Simulation summary

Ag<sub>2</sub>HfBr<sub>6</sub> (P-31m) | r²SCAN+D3(BJ) (remark: doubtful) | effective mass of electrons 0.92 m_0
SbAl2B2As5 (R3m) | HLE17 | D(E) averaged from about 0.2 eV below to about 0.2 eV above E<sub>F</sub> 0.388 states/eV per atom
Sr<sub>2</sub>CaSe<sub>3</sub> (P-3m1) | HSE06 | atomic volume 29.3 Å³/atom
SrCu<sub>4</sub>As<sub>2</sub> (R-3m) | r²SCAN+SOC | ΔH<sub>f</sub> -0.41 eV per atom
WMo<sub>5</sub>Pt<sub>2</sub> (P-4m2) | PET-OMat-S (machine-learned potential) | G<sub>VRH</sub> 76.57 GPa | VRH Young's modulus 208.6 GPa | c<sub>11</sub> 412.4 GPa | c<sub>12</sub> 176.3 GPa | c<sub>13</sub> 169.1 GPa | c<sub>33</sub> 417.5 GPa
Au2NiGa (P4/mmm) | r2SCAN | c<sub>13</sub> 149.6 GPa | c<sub>33</sub> 179.6 GPa | c<sub>44</sub> 55.93 GPa | ν<sub>VRH</sub> 0.405 | aggregate compressional wave velocity V<sub>P</sub> 3.733 km/s | v<sub>t</sub> (polycrystal) 1.490 km/s
Ni3Sb (Pm-3m) | r2SCAN | D(E) averaged from about 0.2 eV below to about 0.2 eV above E<sub>F</sub> 0.864 states/eV per atom | average Fermi velocity 2.832 10⁵ m/s | ħω_p (directional average) 4.218 eV | ⟨ρλ⟩ (orientational average) 8.444 10⁻¹⁶ Ω m²
SrCd<sub>2</sub>O<sub>3</sub> (P-3m1) | MACE-MPA-0 (machine-learned potential) | atomic volume 14.8 Å³/atom
Ta<sub>2</sub>Al (P-62m) | LDA | ΔH<sub>f</sub> -0.04 eV per atom [experimental value: Ta2Al (P42/mnm): formation enthalpy = -34.2 kJ/mol (298 K, Knudsen effusion mass spectrometry)]
BeAlB (F-43m) | vdW-DF2 | atomic volume 10.3 Å³/atom
Cd<sub>5</sub>ZnSeS<sub>3</sub>Te<sub>2</sub> (Cm), -3% biaxial strain parallel to (010) | HSE06 (remark: without LO-TO splitting) | top zone-centre optical mode 303 cm-1
K<sub>2</sub>PtS<sub>2</sub> (Cmc2<sub>1</sub>), pressurized to 1 GPa | r2SCAN | min. optical phonon freq. at Γ (imag. as negative) 22.46 cm-1 | relative permittivity ε<sub>r</sub> (electronic contribution, averaged over directions) 4.895 | mean long-wavelength refractive index 2.212
CoNi5Al2 (I4/mmm) | HSE06 (remark: doubtful) | ΔH<sub>f</sub> -0.43 eV per atom
MgPb<sub>2</sub>S<sub>3</sub> (Immm) | HSE06 | calculated smallest direct gap 1.901 eV
Ga<sub>2</sub>AsSb (P3m1), pressurized to 6 GPa | PET-OMAD-S (machine-learned potential) (remark: without LO-TO splitting) | top zone-centre optical mode 277 cm-1
YTlSe<sub>2</sub> (P6<sub>3</sub>/mmc) | optB88-vdW (remark: doubtful: it includes the strain energy of another functional's geometry) | ΔH<sub>f</sub> -1.55 eV per atom
In<sub>4</sub>NSb<sub>3</sub> (P3m1) | PBEsol | D(E) averaged from about 0.2 eV below to about 0.2 eV above E<sub>F</sub> 0.218 states/eV per atom
LiAgTe (P-6m2) | r2SCAN | atomic volume 26.0 Å³/atom
Zn3Se2Te (P3m1) | r2SCAN (remark: without LO-TO splitting) | top zone-centre optical mode 227 cm-1
Y<sub>4</sub>C<sub>2</sub>SbP (P-6m2) | HSE06 | min. optical phonon freq. at Γ (imag. as negative) 64.90 cm-1
AgCu<sub>6</sub>Ge (P-6m2) | LDA | calculated band-gap energy 0.00 eV
Ta<sub>2</sub>Ru<sub>2</sub>IrCo<sub>3</sub> (C2/m) | r2SCAN | ρ(300 K) 17.2 μΩ-cm
HfNi<sub>2</sub>Si<sub>3</sub> (P-4m2) | r²SCAN+rVV10 | atomic volume 14.6 Å³/atom
TiAlCu2 (P4/nmm), on the lattice of TiNiCu2 | HSE06 | calculated band-gap energy 0.00 eV